Calculated properties

formula  space group  functional  remark  result
BeRbBr2Cl  Cmc21  DFT-PBEsol  -  maximum zone-centre phonon frequency ω_max of the modelled cell 566.6 cm^-1; mixing enthalpy with respect to Cmc21 RbBeCl3 and Cmc21 RbBeBr3 -1.108 meV atom⁻¹
Cu2SiSe3  Cmc21  DD-r2SCANH  -  calculated band-gap energy 1.59 eV
CdPb4Se2Te3  R3m  PET-OMat-S (machine-learned potential)  without LO-TO splitting  highest-frequency Γ mode without LO–TO splitting 135 cm^-1
ordered Cd0.4Zn0.6S0.4Se0.6  R3m  DFT (LDA)  doubtful: it includes the strain energy of another functional's geometry  enthalpy of formation -0.60 eV/atom
PbMg2S3  P-3m1  WC  -  electron effective mass 0.37 mₑ
Li6AsO5I  F-43m  SevenNet-l3i5 (machine-learned potential)  -  polycrystalline longitudinal elastic wave velocity vl 5.382 km s⁻¹; polycrystalline transverse sound velocity 3.076 km s⁻¹; elastic Debye temperature θD 437.3 K
AuCuTlRbI4  C2  rev-vdW-DF2  -  harmonic mean of the directional hole effective masses 1.769 mₑ; Voigt–Reuss–Hill shear modulus 3.96 GPa; Young's modulus (Voigt–Reuss–Hill average) 10.70 GPa; maximum zone-centre phonon frequency ω_max of the modelled cell 237.3 cm^-1; Poisson's ratio (Voigt–Reuss–Hill average) 0.349; polycrystalline longitudinal elastic wave velocity vl 1.740 km s⁻¹
Al2Mo3V3C4  P-3m1  DFT (r2SCAN)  -  enthalpy of formation -0.35 eV/atom